Computed values

* intermetallic MoIrPt2 (C2/m, no. 12): r2SCAN shear modulus 136 GPa, Young modulus 356 GPa
* ZnRb2SiO4 (100) surface (I-4, no. 82): r2SCAN+rVV10 surface energy per unit area 0.80 J m-2